Task: estimate the DD-r2SCANH result for orthorhombic P2O5 (space group #43).
Answer: calculated band gap 10.47 eV
Experiment gives P2O5 (amorphous) an optical gap of 8.6 eV (UV absorption edge).

Task: estimate the hybrid DFT (HSE06) result for cubic As2S3 (space group #213).
Answer: calculated band gap 3.42 eV
In the lab, As2S3 (amorphous) shows an optical gap of 2.34 eV (optical absorption).

Task: estimate the hybrid DFT (HSE06) result for tetragonal Cs2GeBrF5 (space group #107).
Answer: calculated band gap 5.50 eV

Task: estimate the DFT (PBEsol) result for spinel LiTi2O4 (space group Fd-3m).
Answer: calculated band gap 0.00 eV